First-principles data

Calculations on one Sc atom on free-standing monolayer 1H-MoTe2 with one Mo vacancy (at its deepest site) with r2SCAN+rVV10 yield an absolute out-of-plane displacement from the sheet mid-plane of 0.00 Å, an electrons lost by Sc according to Bader charge analysis of 1.55 e, a Sc magnetic moment (Hirshfeld) of 0.15 Bohr magnetons, a M_tot of 3 Bohr magnetons and a shortest Sc–Te interatomic distance of 2.84 Å.
Calculations on one F atom on suspended monolayer h-BN with a tetravacancy from removing one N and its three nearest neighbours, its 6 edge atoms each passivated by one H (where it lands) with r2SCAN+rVV10 yield a distance from the centre plane of the sheet of 1.75 Å, an atoms-in-molecules (Bader) charge of the fluorine atom of -0.85 e, a local moment of F in the PAW sphere of 0.03 Bohr magnetons, a shortest guest–sheet F–B distance of 1.44 Å and a maximal single-atom displacement in the host sheet of 0.62 Å.